- Li2Sb2Se3S in #1: WC (remark: doubtful: it includes the strain energy of another functional's geometry) formation energy referenced to the C2/c phases of LiSbS2 and LiSbSe2 6.287 meV atom⁻¹